First-principles data

Task: estimate the SevenNet-0 (machine-learned potential) result for VLuS4 [#15].
Answer: formation enthalpy -1.1 eV atom⁻¹

Task: estimate the GFN1-xTB (tight binding) result for SiSn [Cm] (at 6 GPa) (remark: doubtful: this method may have relaxed the cell to another structure than the given one).
Answer: mean atomic volume 24 A^3/atom

Q: What does HSE12 give for CaLaCu [Cmcm]?
A: The DOS near E_F (about ±0.2 eV) is 0.618 states/eV per atom.

Q: What does vdW-DF3-opt1 give for ZrBaO3 [#148]?
A: The theoretical band gap E_g is 4.3 eV.
Experiment gives ZrBaO3 (cubic perovskite, Pm-3m) a band gap of 5.3 eV.